We ran LDA on rhombohedral lithium niobate(11-20) surface in R3c, #161 (5.1-Å-thick slab) and found that its electron affinity is 3.38 eV. Experimentally, LiNbO3 (R3c) has an electron affinity of 1.5 eV.
We ran PBE on BaSeS(010) surface in Cc, #9 (4.9-Å-thick slab) and found that its electron affinity is 3.55 eV.
We ran PBE on GaBSb2(11-20) surface in P3m1, #156 (7.9-Å-thick slab) and found that its electron affinity is 4.18 eV.
We ran LDA on wurtzite aluminum phosphide(11-20) surface in P63mc, #186 (3.9-Å-thick slab) and found that its electron affinity is 4.02 eV.
We ran PBE on YSc2InN4(100) surface in I-4m2, #119 (11.7-Å-thick slab) and found that its electron affinity is 2.85 eV.
When the (11-20) surface of PbCdSnTe3 in P3m1 (6.6 Å film) is calculated with r2SCAN (remark: doubtful: the cell's symmetry or starting geometry may have kept it from a lower structure), the electron affinity is 4.26 eV.
We ran PBE on Ga2Al2P3As(11-20) surface in R3m, #160 (7.9-Å-thick slab) and found that its electron affinity is 4.17 eV.
We ran LDA on Fe2SbAsS2(010) surface in Pc, #7 (17.4-Å-thick slab) (remark: doubtful) and found that its electron affinity is 4.70 eV.